Q: What does HSE06@PBE give for the (10-10) trigonal GaAl5N6 surface in P31m (4.7 Å thick film)?
A: The theoretical minimum direct energy gap is 3.109 eV.

Task: estimate the DFT (PBEsol) result for H_i[0] in rhombohedral Pb2HfZrO6 in R3m (30-atom supercell).
Answer: largest atomic shift in the host crystal 0.209 Å